Crystal  Symmetry  Method  Volume [Å³/atom]
BiMnTiO5  Pbam  r2SCAN+U  12.2
hexagonal ThAu2Sn  No. 194  r2SCAN meta-GGA  23.4